Calculated properties

Si$_5$C$_7$ in Pm; r²SCAN; calculated largest energy gap near the Fermi level: 0.775 eV; calculated E$_{gap}$ (HOMO-LUMO): 0.775 eV
Ti$_3$Co$_2$RuSi$_3$ in Amm2; r²SCAN (remark: doubtful: the cell and its end members may not have kept one structure); mixing energy relative to TiCoSi and TiRuSi in the P-62m structure: 7.209 meV per atom
Hf2VN3 in P-3m1; SevenNet-l3i5 (machine-learned potential); second-order elastic constant C$_{44}$: 100.2 GPa; Poisson's ratio (Voigt–Reuss–Hill average): 0.343; longitudinal wave velocity of the polycrystalline aggregate: 5.370 km s⁻¹; shear sound speed (polycrystalline): 2.624 km s⁻¹; elastic-constant Debye temperature T$_D$: 399.4 K
Pt4AuCu in P4/mmm, neutral Au-on-Pt antisite (next to 4 Cu and 8 Pt), 24-atom cell, from the pure elements; HSE (remark: doubtful: it includes the strain energy of another functional's geometry); energy of formation: 0.1 eV
Hf2Ti2CN3 in P4/mmm, O substituting for C, 1 in 4; DFT-LDA (remark: doubtful: it includes the strain energy of another functional's geometry); substitution energy E$_{sub}$: -4.3 eV
Sc$_2$ZnAl$_3$ in P6$_3$/mmc; HSE; density of states N(E) averaged over approximately E$_F$ ± 0.4 eV: 0.548 states/eV per atom
indium orthovanadate-I, indium-site copper (site 1 of 2), sublattice concentration 1/4; WC; net spin magnetization integrated over the cell: 2 μB; highest spin magnetic moment among all atomic sites: 0.817 μB
ordered Sn$_{0.25}$Ge$_{0.75}$O$_2$ in P2/m, oxygen-site selenium (site 3 of 4), sublattice concentration 1/32; r²SCAN; substitution energy E$_{sub}$: 6.3 eV
Hf2Co4Ga3 in C2/m, (010) surface, 8.6 Å film; HSE; density of states N(E) averaged over approximately E$_F$ ± 0.2 eV: 0.192 states/eV per atom; spin polarisation of the electronic states near the Fermi level: 84.62 %; highest spin magnetic moment among all atomic sites: 1.752 μB
Cs$_5$CuSb$_2$(11-20) surface in R-3m, 9.5 Å slab; HSE; EA: 1.8 eV
Sc$_3$Ru$_2$Co, film, in (110) orientation,, approx. thickness: 9 Å, orientation: {110} (parent cubic basis); HSE; density of states N(E) averaged over approximately E$_F$ ± 0.2 eV: 0.620 states/eV per atom
PtInF6 in C2/m, sheet, 2 layers; rVV10; work function φ: 6.7 eV
Sr$_2$ZnO$_2$I$_2$ in I4/mmm; DFT-LDA (remark: doubtful: it includes the strain energy of another functional's geometry); formation energy: -2.3 eV atom⁻¹
Au4AgCu2Sn5 in P3m1; HISS; density of states N(E) averaged over approximately E$_F$ ± 0.4 eV: 0.299 states/eV per atom
magnesium telluride (MgTe) in R3m; HSE; lattice parameter a: 4.575 Å; c-axis length: 33.53 Å
AlB2-type TaB2 in P6/mmm, Au substituting for Ta, 1 in 24; r²SCAN; lattice parameter a: 3.093 Å; c-axis length: 3.335 Å; average distance from the dopant site to its 12 nearest neighbors: 2.523 Å; relative change in mean atomic volume: 0.988 %
MnCo$_2$Sn in P4/mmm, tin-site germanium, 25% Ge-doped; WC; density of states N(E) averaged over approximately E$_F$ ± 0.4 eV: 0.555 states/eV per atom; spin polarisation of the electronic states near the Fermi level: 32.11 %; net spin magnetization integrated over the cell: 20.01 μB; highest spin magnetic moment among all atomic sites: 3.072 μB
VPt$_3$S$_4$Se$_4$ in Pm, nanosheet, 1L; r²SCAN (remark: doubtful: it includes the strain energy of another functional's geometry); formation energy: -0.5 eV atom⁻¹
CoNiAs(110) surface in F-43m, 5.7 Å slab; r²SCAN; mean nearest-neighbour distance: 2.273 Å; distance between the top and bottom atomic planes of the slab: 3.930 Å; minimum nearest-neighbour distance: 2.244 Å
Ag$_2$PdO$_2$ in C2/m; HSE; calculated minimum direct band gap: 1.930 eV
Ti$_5$In$_2$Bi(100) surface in I4/mmm, 8.4 Å slab; vdW-DF3-opt2 (remark: doubtful: it includes the strain energy of another functional's geometry); surface energy γ: 1.4 J/m^2
LaY$_4$Ag in P4/mmm, silver-site cadmium, sublattice concentration 1/4; PET-OMat-S (machine-learned potential); substitution energy E$_{sub}$: 0.0 eV
zirconium monosulfide (ZrS) in P4/nmm; GGA-PBEsol; density of states N(E) averaged over approximately E$_F$ ± 0.4 eV: 0.591 states/eV per atom
ScSbSe2Te, neutral Se vacancy (next to 2 Sb and 1 Sc) in a sheet, 30-atom cell; GGA-PBEsol (remark: doubtful); valence band maximum below the vacuum level: 4.4 eV